DFT results

Within GW (G₀W₀@r2SCAN), rhombohedral Be2F8K2Pb (space group R-3m, no. 166) is found to have a calculated direct band gap of 9.54 eV, a QP weight at the VBM of 0.83, a QP weight at the CBM of 0.87, a calculated band gap including spin-orbit coupling of 8.75 eV and a calculated spin-orbit-corrected direct band-gap energy of 8.85 eV.

rhombohedral NiO6S2 (space group R3, no. 146) was studied in HSE06, where its calculated direct band gap equals 4.91 eV.

rhombohedral Ca2NpO6Pb (space group R3, no. 146) was studied in r²SCAN, where its calculated direct band gap equals 2.15 eV and its calculated band gap including spin-orbit coupling equals 1.74 eV.

orthorhombic C12H12DyNaO12 (space group C2221, no. 20) was studied in HSE06 (remark: 4f levels left out), where its calculated direct band gap equals 3.77 eV.

monoclinic Au3Cl8Rb3 (space group C2/c, no. 15) was studied in r2SCAN+rVV10, where its calculated direct band gap equals 0.58 eV and its calculated band gap including spin-orbit coupling equals 0.52 eV.

monoclinic CCrNa2O7P (space group P21/m, no. 11) was studied in HSE06, where its calculated direct band gap equals 5.32 eV.

orthorhombic BiIn2O8Ta (space group Cmmm, no. 65) was studied in HSE06, where its calculated direct band gap equals 1.66 eV, its calculated band gap including spin-orbit coupling equals 1.71 eV and its calculated spin-orbit-corrected direct band-gap energy equals 1.71 eV.

C26H18I2N2Pd (space group P-1) was studied in HSE06, where its calculated direct band gap equals 2.67 eV, its calculated band gap including spin-orbit coupling equals 2.41 eV and its calculated spin-orbit-corrected direct band-gap energy equals 2.45 eV.